bare (100) face of TiN, surface Ti atom (bonded to 5 N, and to S of the adsorbate; 0.1 Å below the adsorbate-free surface's top heavy atom) beside intact adsorbed thiophene, θ = 0.86 nm⁻² by RPBE ΔSCF on r2SCAN+rVV10 geometries (remark: its lab check passed, but had no case like this; its calibration, in a metal, may not carry over) → titanium 2p3/2 electron binding energy below the Fermi level after calibration against a single experimental peak 454.83 eV